Simulation summary

When a freestanding Hf0.5Zr0.5O2 membrane with (001) faces and 6 cation layers, derived from the polar oIII polymorph (Pca2_1) (polar axis c, Hf and Zr in alternate planes, with 2 × (OH⁻ added on the positive face and H⁺ added on the negative face) per 26 Å² cell, faces named by its polarization as cut) is calculated with PBEsol on r2SCAN+rVV10 geometries (remark: not checked against measurements), the energy of the parent bulk crystal relative to the bulk monoclinic (P21/c) phase is 55.8 meV per cation.
We ran HSE06 on r2SCAN+rVV10 geometries on a freestanding nanosheet of polar Pmn2_1-phase HfO2 with (010) faces and 8 cation layers (indices defined for lattice constants 3.4, 5.1, 3.8 Å, nothing adsorbed) (remark: not checked against measurements) and found that its energy of the parent bulk crystal relative to the bulk monoclinic (P21/c) phase is 135.6 meV per cation.
When a free-standing (001) film of 6 cation layers cut from polar orthorhombic (Pca21) ZrO2 (polar axis c, with 2 × (O added as a peroxide) on each face per 27 Å² cell, faces named by its polarization as cut) is calculated with one-shot HSE06 on r2SCAN+rVV10 orbitals and geometries (remark: not checked against measurements), the energy of the parent bulk crystal relative to the bulk monoclinic (P21/c) phase is 62.4 meV per cation.